Calculated properties

r2SCAN predicts that CaMg2Ni7B2 (R-3m) has a magnetic moment per atom of 0.0 μB/atom.

r2SCAN predicts that Fe3C-type Pt3Si has a magnetic moment per atom of 0.0 μB/atom.

PBE gives Fe3Co4Ga (Im-3m, cubic) a magnetic moment per atom of 1.8 μB/atom.

r2SCAN predicts that Li7Ca4Bi5 (I-4, tetragonal) has a magnetic moment per atom of 0.0 μB/atom.

HSE06 gives Li5CdGeBi (R3m, rhombohedral) a magnetic moment per atom of 0.0 μB/atom.

r2SCAN+rVV10 predicts that ZrNbI5 (P-1, triclinic) has a magnetic moment per atom of 0.0 μB/atom.

r2SCAN gives TcGaSi (P4/nmm) a magnetic moment per atom of 0.0 μB/atom.

PBE gives BaTm2O4 (Fd-3m, cubic) (remark: 4f moments left out) a magnetic moment per atom of 0.0 μB/atom.